LC-ωPBE-D3(BJ)/SMD//B3LYP-D4 with no outer waters run on aqueous equilibrium [La(H2O)9]³⁺ + Br⁻ ⇌ [LaBr(H2O)7]²⁺ + 2 H2O (remark: the same calculation in ωB97M-V/SMD missed its lab check; the method's mean absolute error on like measurements is 10.4 log units) finished: log10 of the complex formation constant at 25 °C = 2.1
r²SCAN molecular dynamics run on fluorinated m-HfO2(001), 7.6 F nm⁻² in bridging sites, recoil ejection of O from the surface, kick 25° from the outward normal at a random open azimuth to the O atom with 2 O-Hf bonds to the surface, 0.21 Å below the highest atom, 1.06 nm² cell at 0 K (remark: not checked against measurements; a weaker kick sends it skimming sideways, and might free it in the end; from the kinematics of one elastic head-on hit from behind, so not a sputtering threshold) finished: lowest helium ion kinetic energy that can impart the threshold recoil = 20.0 eV, lowest neon ion kinetic energy that can impart the threshold recoil = 13.0 eV, lowest argon ion kinetic energy that can impart the threshold recoil = 15.7 eV, lowest krypton ion kinetic energy that can impart the threshold recoil = 23.8 eV, lowest xenon ion kinetic energy that can impart the threshold recoil = 33.1 eV, threshold electron energy for knock-on ejection = 86.3 keV
DFT-HSE06 run on hydrogen interstitial defect in a-In-Zn-O, In/Zn = 1/2, E_F at CBM, ½H2 as reference state, 156-atom structure no. 6 (remark: a learned potential made the glass; not checked against measurements; includes a lasting rearrangement of the glass) finished: energy of formation at the most favourable site as a hydroxyl group with two neighbouring trapped electrons (charge -1) = 0.61 eV
LDA on r²SCAN+rVV10 geometries run on m-ZrO2 (001) slab in vacuum (P21/c, 6 cation layers), 2×1 cell, bare, 1 La_Zr + 1 H_i per 54 Å² cell, dopants in the second cation layer (remark: not checked against measurements) finished: E_sol vs. La2O3 (hexagonal, consumed), H2O (consumed) and ZrO2 (monoclinic, released) = -1.056 eV per La, change in vacuum-level discontinuity on dopant incorporation (surface near the dopants minus remote surface) = -0.29 eV
DFT-r2SCAN run on amorphous Ga-Zn mixed oxide with a molar Ga-to-Zn ratio of 1:1, O atom (bonded to 1 Ga and 3 Zn; 3.54 Å from the defect) at interstitial H (charge +1; as a hydroxyl; nearest metals Zn at 2.3 Å, Ga at 2.3 Å, Zn at 2.4 Å, Ga at 2.6 Å and Ga at 2.6 Å) (remark: not checked against measurements; a learned potential made the glass; without the cell's charged background, about 0.2 eV higher per unit of positive charge; with the core hole its sign may differ) finished: O 1s XPS binding energy shift (initial-state approximation) referenced to the mean of all O sites in the defect-free film = 0.45 eV, initial-state O 1s core-level shift (CLS) from the same atom's binding energy in the pristine structure = 0.23 eV
HSE06 ΔSCF on r²SCAN+rVV10 geometries run on hydroxylated hexagonal La2O3(0001), with 10.0 OH per nm², surface O atom (bonded to H and 3 La; donating an H bond to S; 0.7 Å below the adsorbate-free surface's top heavy atom) beside reacted H2S (split into SH (on La) and H (on O)), coverage 0.83 per nm² (remark: its lab check passed, but had no case like this; one of several forms of this termination; the surface is metastable, as it has a lower form; other products may be lower; a little less sure, as it converged slowly) finished: E_B(O 1s) (adsorbate-free surface E_vac = 0, calibrated to one experimental line) = 534.08 eV
HSE06 + one-dimensional multiphonon theory run on beta-Si3N4 (space group P63/m), vacancy of N next to interstitial H, on the N site with 3 Si neighbours at a mean 1.74 Å, net spin 0 μB at charge 0 and 1 μB at charge -1, in a metastable form at charge 0 (remark: one charge is never the lowest (negative U); one vibration describes it poorly; from an extrapolated curve; depends on where the coupling is taken; such values missed their lab check badly, and real capture can be far faster) finished: electron capture cross-section σ_n at room temperature via direct multiphonon emission, defect charge q = 0 before capture = 1.4e-15 cm², electron capture cross-section σ_n at 150 K via direct multiphonon emission, defect charge q = 0 before capture = 1.6e-15 cm², electron capture cross-section σ_n at 450 K via direct multiphonon emission, defect charge q = 0 before capture = 1.3e-15 cm², direct multiphonon rate coefficient for electron capture at room temperature into the defect with initial charge q = 0 = 1.9e-08 cm³/s, apparent activation energy for thermally activated electron capture, from σ_n(T) near 300 K, capture at charge 0 = 0.00 eV
rev-vdW-DF2 run on bare Pd(111), ordered monolayer of the amine C18H39N (R-NH2 → RNH2*, R = octadecyl), 5.09 molecules per nm², 1 per cell (remark: this kind of calculation missed its lab check; r2SCAN+rVV10's magnetism here may be an artefact; such changes were mostly too negative) finished: coating-induced work function change = -3.26 eV
DFT-r2SCAN run on vacant Si site near the boundary between Si4O5N2 and a Si(001) substrate, 0.6 Å into Si from interface 2, site bonded to 2 O and 2 Si (remark: one site in one model; one charge is only metastable; includes a wider rearrangement of the stack; the carrier is trapped on other atoms nearby; its rebonding leaves an atom further out short of a bond; the same calculation in HSE06 missed its lab check) finished: defect level (+2/+1) above E_V of silicon = -0.25 eV
DFT-r2SCAN run on amorphous In-Ga mixed oxide with a molar In-to-Ga ratio of 1:5, O atom (bonded to 1 In and 2 Ga; 3.74 Å from the defect) at an O vacancy (charge +2; the missing O was bonded to 1 In and 2 Ga; nearest metals Ga at 2.1 Å, In at 2.3 Å, Ga at 3.1 Å, Ga at 3.5 Å and In at 3.6 Å) (remark: not checked against measurements; a learned potential made the glass; without the cell's charged background, about 0.2 eV higher per unit of positive charge; with the core hole its sign may differ) finished: O 1s XPS binding energy shift (initial-state approximation) referenced to the mean of all O sites in the defect-free film = -0.12 eV, initial-state O 1s core-level shift (CLS) from the same atom's binding energy in the pristine structure = 0.16 eV
transition-state theory on rev-vdW-DF2//r²SCAN+rVV10 run on (100) surface of β-ZrF4 with one ZrF4 unit added, ligand transfer F* + AlCl(CH3)2 → Cl* + AlF(CH3)2, which hands Cl to the added Zr atom (originally bonded to 6 F; already with 1 Cl in place of as many F), surface area of 1.54 nm² per cell (remark: r2SCAN+rVV10 missed its lab check on barriers; a lower path may exist; the products lie above the transition state) finished: log10 of the pseudo-first-order rate constant in s⁻¹ per free site, from the gas at 1 Torr and 250 °C = 3.6, log10 of the pseudo-first-order rate constant in s⁻¹ per free site, from the gas at 1 Torr and 350 °C = 3.0, log10 of the unimolecular rate constant in s⁻¹ at 150 °C, adsorbed state to transition state = 2.6, log10 of the unimolecular rate constant in s⁻¹ at 250 °C, adsorbed state to transition state = 4.6, log10 of the unimolecular rate constant in s⁻¹ at 350 °C, adsorbed state to transition state = 5.9
r²SCAN+rVV10 run on a 5-atom Sb cluster on monolayer MoTe2, lowest heaped or upright form finished: closest Sb···Sb contact within the cluster = 2.82 Å, nearest-neighbour distance to surface Te = 3.59 Å, Bader charge transfer from the cluster to the support (positive when the cluster loses electrons) = 0.08 e, net Hirshfeld spin moment of the cluster = 0.8 Bohr magnetons, E_adh, frozen free-cluster reference (positive = bound) = 0.85 eV
LC-ωPBE-D3(BJ)/SMD//B3LYP-D4 run on HF2⁻-mediated Si–N bond breaking with NH4⁺ participation in the SiCN model compound Si(CH3)(NH2)2-NHSiH3 in water, 1 M pre-complexed etchant, +3 explicit H2O, associative route (remark: this method missed its lab check) finished: G(INT3, adduct) − G(separated reactants) at 25 °C = -31.7 kJ/mol, Gibbs free energy of the fourth transition state (H transfer) relative to the separated reactants at 25 °C = -12.0 kJ/mol, Gibbs free energy of the fourth intermediate (adduct) relative to the separated reactants at 25 °C = -12.0 kJ/mol, ΔG(TS5) vs. separated reactants (H transfer, 25 °C) = 3.1 kJ/mol, ΔG of the fifth intermediate (adduct) vs. separated reactants at 25 °C = 0.8 kJ/mol, relative free energy of TS6 (Si-N scission, 25 °C, isolated reactants = 0) = 6.3 kJ/mol
DFT-r2SCAN run on amorphous Ga-Zn oxide (Ga:Zn = 5:1), O atom (of a hydroxyl; neighbours Ga at 1.85 Å (which has 4 O), Zn at 2.12 Å (4 O); H at 0.982 Å; 0.98 Å from the defect) at interstitial H (charge +1; as a hydroxyl; nearest metals Ga at 2.3 Å, Zn at 2.4 Å, Zn at 2.8 Å, Ga at 3.0 Å and Ga at 3.3 Å) (remark: such values missed their lab check; a learned potential made the glass; the sign means little, as η is near 1) finished: C_Q(¹⁷O) = 6.53 MHz, quadrupolar asymmetry = 0.91
LAK on r²SCAN geometries run on amorphous In-Ga-Zn-O (In:Ga:Zn = 4:1:1), In atom (bonded to 4 O and 1 H; to 6 O without the defect; 2.02 Å from the defect) at an O vacancy holding one H (charge -1; as H on metal; the missing O was bonded to 4 In; nearest metals In at 1.8 Å, In at 2.1 Å, In at 2.5 Å, In at 2.5 Å and Ga at 3.4 Å) (remark: such values missed their lab check, which had only other elements; a learned potential made the glass; it may ionize in a larger cell; metals trap two of the electrons, and in HSE06 such forms are almost never as stable as charge +1; the sign means little, as η is near 1) finished: ¹¹⁵In quadrupolar coupling constant C_Q = -126 MHz
r²SCAN+rVV10 run on (benzene)(1,3-cyclohexadiene)ruthenium adsorbed on bare W(110), molecularly adsorbed at 0.88 per nm² (remark: partly dissociated, with a bond stretched by over 18%) finished: deformation energy of the surface = 0.49 eV, ΔE_def of the adsorbate = 8.85 eV, interaction energy between the distorted adsorbate and distorted surface = -15.19 eV
PBEsol ΔSCF on r²SCAN geometries run on wurtzite GaN, (Mg_Ga + F_N) complex, charge -1, atom: N with 3 Ga at 1.88 to 1.92 Å and 1 Mg at 2.02 Å, 2.0 Å from the defect (remark: such values missed their lab check) finished: N 1s core-level shift (CLS) referenced to the ideal bulk crystal = -1.12 eV
r²SCAN-D4//ωB97X-D3(BJ) run on gaseous MnCp(CO)(CNMe)⁺, sextet, cation of: carbonyl(cyclopentadienyl)(methyl isocyanide)manganese (remark: a ground state's spin is unsure) finished: electronic spin-state splitting E_quartet − E_sextet = -0.51 eV
DFT-HSE06 run on interstitial O near the a-Al2O3/a-SiO2 interface, 0.5 Å into the amorphous Al2O3 from interface 2, bonded to 1 O + 1 Si at charge +1, bonded to 1 Al + 1 Si at charge -2, Fermi level at the VBM of amorphous Al2O3, against O2 molecules (remark: one site in one model; not converged with the cell's size; not checked against measurements) finished: formation energy of the defect with charge q = +1 = 0.13 eV
DFT-PBEsol run on pristine Mo(110), band of the C-C stretch of CH3 bonded to C (one mode per cell) at the reacting site before the step Et* + H* → C2H6 (earlier: C2H6 dissociates at a bond to H), in-plane cell area of 1.1 nm² (remark: such values missed their lab check in r2SCAN+rVV10) finished: harm. freq. = 974 1/cm
DFT-r2SCAN run on gallium-doped Si3Ge (P-4m2) containing 1.9×10²⁰ cm⁻³ of substitutional Ga_Ge (1.56% of that sublattice), chemically ordered alloy, ordered neutral dopants, lattice constants fixed at pristine r2SCAN values, dopant site symmetry -42m (remark: not checked against measurements) finished: ⟨d_NN⟩ around Ga = 2.381 Å, Ga off-center displacement = 0.00 Å, average nearest-neighbor distance of the replaced atom in the undoped crystal = 2.396 Å
one-shot HSE06 on r²SCAN+rVV10 orbitals and geometries run on unsupported 6-cation-layer ZrO2 (101) slab cleaved from the tetragonal P42/nmc phase, clean slab co-doped (1 Nb_Zr, 1 N_O) per 45 Å² cell, dopants in the cation layer beneath the outermost one, indexed on a 3.6 × 3.6 × 5.2 Å cell (remark: not checked against measurements; the k-mesh can miss a band edge) finished: IE (dopant-side face) = 7.77 eV, ionization energy (IE) on the side opposite the dopants = 7.78 eV, electron affinity of the surface near the dopants = 2.97 eV, surface electron affinity on the side of the slab furthest from the dopant atoms = 2.98 eV, theoretical band gap (counting any surface states) = 4.80 eV
ωB97M-V/C-PCM//B3LYP-D4 run on H3PO4-assisted hydrolysis of the Si–O bond in Si(OH)2F-OH in water, 3 added explicit waters, c(etchant) = 1 mol/L, along the associative path (remark: this method missed its lab check) finished: activation free energy at 25 °C (largest rise from the reactants or any earlier minimum) = 62.8 kJ/mol, log₁₀(k_TST/s⁻¹) per bond (25 °C, [etchant] = 1 M) = 1.8
DFT-r2SCAN run on amorphous In-Ga-Zn-O (In:Ga:Zn = 2:3:1), In atom (with a share of the trapped electrons; neighbours O at 2.12, 2.19, 2.32 and 2.59 Å; nearest metal Ga at 2.76 Å; 2.91 Å from the defect) at interstitial H (charge -1; as a hydroxyl; nearest metals In at 2.6 Å, In at 2.7 Å, In at 2.7 Å, In at 2.8 Å and In at 2.9 Å) (remark: such values missed their lab check, which had only other elements; a learned potential made the glass; it may ionize in a larger cell; metals trap two of the electrons, and in HSE06 such forms are almost never as stable as charge +1; includes a lasting rearrangement of the glass) finished: ¹¹⁵In quadrupolar coupling constant C_Q = -392 MHz, quadrupolar asymmetry = 0.89
ωB97M-V/SMD//B3LYP-D4 with no outer waters run on [Ce(C10H12N2O8)(OH)]²⁻(aq), roughly pentagonal bipyramidal, doublet, ligand bound by 2 amine N and 4 carboxyl O; ligand, in any protonation state: ethylenediaminetetraacetate finished: intrinsic atomic orbital partial charge on cerium = 1.31 e, intrinsic atomic orbital charge on the ethylenediaminetetraacetate ligand = -2.76 e, IAO partial charge of the OH ligand = -0.55 e, most positive H atomic charge (IAO) = 0.365 e, net spin population (α − β) on Ce = 1.01
r²SCAN+rVV10 run on ZrO2:Al (Pca2₁, 12.5% cation-site substitution, 3.12% of O sites vacant for charge balance), one Zr28Al4O62 quasi-random supercell as a single-domain (001) film, equibiaxial strain of +2%, Voigt axes set with 1 on the long axis and 3 on the polarization vector counted from the fluorite structure (remark: not checked against measurements; the polar phase is strongly distorted; a more distorted form of the stress-free polar phase is lower) finished: e33 = -2.82 C/m2, e31 = -1.94 C/m2, e32 = -1.53 C/m2, e15 = 0.12 C/m2, e24 = 0.79 C/m2
HSE06 on r²SCAN geometries run on GaP (space group F-43m, No. 216), In-on-Ga substitution at the P-core perfect 60° dislocation, Burgers vector 1/2⟨110⟩, line along ⟨110⟩, glide plane (111), core structure: glide set, with a 5/7 ring and a single period, one defect per 15.4 Å of line (remark: not checked against measurements) finished: lowest-formation-energy charge state in the dislocation core, E_F at midgap = 0.00 e, thermodynamically stable defect charge state in bulk, midgap Fermi level = 0.00 e
rev-vdW-DF2 run on otherwise clean Si0.75Ge0.25(001)-2×1, band of the Si-H stretch of SiH bonded to three Si (one mode per cell) at the reacting site before the step Cl* + H* → HCl(g) (at the two atoms of one dimer (Si-Cl and Si-H)), 2.4 nm² cell (remark: not checked against measurements) finished: integrated IR absorption intensity per cell, polarised along the surface normal = 12 km/mol
r²SCAN+rVV10 run on initially bare GaAs(110), after adsorbing 17.7 O per nm², 1.35 nm² cell (remark: a rebuilt layer, which a real surface needn't reach) finished: number of severed backbonds in the slab cell = 32
rev-vdW-DF2 run on H2O(ad) → OH(ad) + H(ad) on Cp/Ir(211) (Cp precoverage 1.6 × 10¹⁴ cm⁻²), in-plane cell area 1.82 nm² (remark: this method missed its lab check on clean surfaces' barriers; any barrier to entering the layer is left out) finished: apparent activation barrier, referenced to the gas-phase reactant = -0.08 eV
HSE06 on r²SCAN geometries run on amorphous In-Ga-Zn oxide (In:Ga:Zn = 1:4:1), Zn atom (bonded to 4 O; to 5 O without the defect; 2.24 Å from the defect) at an O vacancy (charge +2; the missing O was bonded to 1 In, 1 Ga and 1 Zn; nearest metals Zn at 2.2 Å, In at 2.4 Å, Ga at 2.7 Å, Ga at 3.2 Å and Ga at 3.8 Å) (remark: such values missed their lab check; a learned potential made the glass) finished: ⁶⁷Zn NQCC (C_Q) = -11.0 MHz
PBEsol on HSE06 geometries run on 4H-SiC (space group P63mc), Ti on Si's site next to interstitial O, 4H polytype, charge -1, spin 1/2, on the quasi-cubic site of Si, about Cs symmetry, nucleus: O with 1 C at 1.40 Å, 1 Si at 1.62 Å and 1 Ti at 1.95 Å, part of the defect, 1.95 Å from the atom with the most spin (remark: this charge is never the stable one; sensitive to the k-mesh) finished: isotropic ¹⁷O hyperfine constant A_iso = -20.1 MHz, uniaxial hyperfine constant b of the oxygen-17 nucleus (A∥ = a + 2b) = -0.50 MHz, quadrupolar coupling constant χ of oxygen-17 = -6.74 MHz, Voronoi spin population of the atom = 0.006 electrons